DFT results

r²SCAN+rVV10 gives a substitutional Sb impurity at the Ge site in α-germanium selenide [Pnma, no. 62] a shortest Sb–Se bond length, q = -1 of 2.64 angstrom and a Sb dopant offset from the lattice site at q = -1 of 0.90 angstrom. r²SCAN+rVV10 predicts that a substitutional Sb impurity at the Mo site in 2H-molybdenum diselenide has a shortest Sb–Se bond length, q = +1 of 2.64 angstrom, a Sb dopant offset from the lattice site at q = +1 of 0.06 angstrom, a shortest Sb–Se bond length, q = 0 of 2.62 angstrom, a Sb dopant offset from the lattice site at q = 0 of 0.18 angstrom, a shortest Sb–Se bond length, q = -1 of 2.62 angstrom and a Sb dopant offset from the lattice site at q = -1 of 0.25 angstrom.